| Compound | Symmetry | Method | Result | observed |
|---|---|---|---|---|
| orthorhombic Rb2PtSe2 | No. 71 | DFT-PBE | atomic volume 30.5 A^3/atom | - |
| gamma-CuTi-type ZrAg | - | DFT-r2SCAN | mass density 8.26 g/cm³; E_coh 4.40 eV per atom; electronic density of states at the Fermi level N(E_F) 0.55 per eV per atom | - |
| CaZn2Al2 | I4/mmm | DFT-r2SCAN | magnetic moment per atom 0.00 μB/atom | - |
| (C2H6O)2(Br2) | C2 | r2SCAN+D4 | formation energy from the elements -0.36 eV per atom | - |
| LiAgCr2O4 | P-3m1 | r2SCAN+U | magnetic moment per atom 0.00 μB/atom | - |
| rhombohedral Tm2Zr3Pd10Sn5 | No. 166 | DFT-PBE | bulk elastic modulus 124 GPa | - |
| rhombohedral HfMnH7 | No. 160 | DFT-r2SCAN | magnetic moment per atom 0.00 μB/atom | - |
| tetragonal YbClF | No. 129 | DFT-PBE | formation energy from the elements -2.98 eV per atom | - |
| cubic V6Ni16Si7 | No. 225 | DFT-r2SCAN | mass density 7.20 g/cm³; formation energy ΔE_cp relative to the most competing phases -19 meV atom⁻¹; E_coh 5.16 eV per atom; electronic density of states at the Fermi level N(E_F) 0.64 per eV per atom | - |
| alpha-CoI2 | - | r2SCAN+U | atomic volume 33.4 A^3/atom | - |
| monoclinic HgAl2Te4 | No. 12 | r2SCAN+rVV10 | mass density 5.65 g/cm³; formation energy ΔE_cp relative to the most competing phases 48 meV atom⁻¹; E_coh 3.01 eV per atom | HgAl2Te4 (phase not stated): density 5.81 g/cm³ (structure assignment uncertain) |
| CsFeHgAs | P4/nmm | DFT-PBE | formation energy from the elements -0.27 eV per atom | - |
| LiCrVF6 | P-31c | DFT-HSE06 | calculated E_g (direct) 2.50 eV; mass density 3.84 g/cm³ | - |
| monoclinic NaY2InSe4 | No. 12 | r2SCAN+rVV10 | magnetic moment per atom 0.00 μB/atom | - |
| tetragonal PbSiAs2 | No. 122 | DFT-r2SCAN | mass density 6.34 g/cm³; formation energy ΔE_cp relative to the most competing phases 103 meV atom⁻¹; E_coh 3.32 eV per atom | - |
| tetragonal ThRu2Si2 | No. 139 | DFT-PBE | atomic volume 17.4 A^3/atom | - |